Task: estimate the HSE06 hybrid DFT result for Ga on Al's site next to Ge on Al's site in wurtzite AlN (P63mc) (charge 0, spin 1/2, about Cs symmetry, nucleus: Ge with 4 N at 1.96 to 1.99 Å, part of the defect and with the most spin) (remark: this charge is never the stable one).
Answer: CQ(⁷³Ge) 17.5 MHz, electric field gradient asymmetry parameter 0.55, net spin within the atom's Voronoi cell 0.276 electrons, PAW-sphere s spin population of the atom 0.144 electrons, integrated p spin density inside the atomic PAW sphere 0.039 electrons and Nd↑ − Nd↓ in the atom's PAW sphere 0.013 electrons

Task: estimate the r2SCAN on HSE06 geometries result for the Fe_Ge defect in tetragonal germania (charge 0, spin 1, about D2h symmetry, nucleus: Ge with 6 O at 1.87 to 1.91 Å, 2.86 Å from the atom with the most spin, mean of 2 alike).
Answer: CQ(⁷³Ge) 18.6 MHz and net spin within the atom's Voronoi cell -0.002 electrons